Simulation summary

1. In2Ga3Al3Sb8 [P1]: r2SCAN0 calculated largest energy gap near the Fermi level 1.574 eV, calculated ε(lowest unoccupied) − ε(highest occupied) 1.574 eV
2. tetragonal Sc3PdNi2 [P4/mmm, no. 123]: r2SCAN+rVV10 ΔE_f -0.63 eV atom⁻¹
3. orthorhombic Pb3SnSe3Te [Amm2, no. 38], substitutional gallium on the lead site (next to 4 Se and 2 Te), 1 in 12: DFT (LDA) calculated ε(lowest unoccupied) − ε(highest occupied) 0.000 eV
4. Ti2TaAl9 [Fmmm], neutral Al vacancy (site 2 of 4), 36-atom cell: DFT (r2SCAN) D(E) averaged from about 0.4 eV below to about 0.4 eV above E_F 0.421 states/eV per atom
5. hexagonal VGaO3 [P6_3/mmc, no. 194], (10-10) surface, 8.2 Å film: DFT (r2SCAN) IP 4.86 eV
6. Tm2Si2O7 [C2/m]: DFT (r2SCAN) (remark: not the ground state) magnetic moment per atom 0.36 Bohr magnetons per atom
7. ScBiTe3, neutral Sc-on-Bi antisite in a sheet, 35-atom cell: HISS (remark: doubtful) IP 6.86 eV
8. monoclinic HgPH3 [P2_1/m, no. 11], two-dimensional structure, 1 layer: rVV10 cleavage energy 0.28 J/m^2
9. Rb2ReBr6 [Fm-3m]: PET-OMat-S (machine-learned potential) (remark: not the ground state) atomic volume 35.3 Å³ per atom
10. trigonal BaLaAl2Ge2 [P-3m1, no. 164], (11-20) surface, 4.3 Å film: DFT (PBEsol) surface energy γ 0.99 J/m^2
11. orthorhombic ZrTiPt2Si2 [Pmc2_1, no. 26], (010) surface, 14.9 Å film: rev-vdW-DF2 (remark: doubtful: it includes the strain energy of another functional's geometry) surface energy γ 2.50 J/m^2
12. CdHg11S12 [Pm]: MS0 calculated band-gap energy 0.00 eV